Calculated properties

Task: estimate the r2SCAN+rVV10 result for Mg,Nb-codoped polar orthorhombic HfO2 (Pca2₁) with 6.25% Mg and 12.5% Nb on the cation sites (zero stress, one Hf26Nb4Mg2O64 special quasirandom structure (SQS)).
Answer: average Bader charge per Nb atom 2.88 e, average Bader charge per Hf atom 2.73 e, average Bader charge per Mg atom 1.78 e and average Bader charge per O atom -1.34 e

Task: estimate the r2SCAN+rVV10 result for Ca/Nb co-doped orthorhombic Pbcn HfO2 with 3.12% Ca and 6.25% Nb on the cation sites (zero stress, one Hf29Nb2CaO64 special quasirandom structure (SQS)).
Answer: average Bader charge per Nb atom 2.90 e, average Bader charge per Hf atom 2.74 e, average Bader charge per Ca atom 1.59 e and average Bader charge per O atom -1.36 e